Simulation summary

C_i near SiO2/4H-SiC on the polar (0001) and (0001̄) faces (model 3), 3.6 Å into the 4H-SiC from interface 2, the C face, (000-1), of 4H-SiC against SiO2, bonded to 1 C + 3 Si at charge +2, bonded to 1 C + 3 Si at charge -2 by HISS (remark: one site in one model; includes a wider rearrangement of the stack; not converged with the cell's size; its depth differs with its charge; the same calculation in HSE06 missed its lab check) -> transition level above valence band of 4H-SiC (-1/-2) 2.91 eV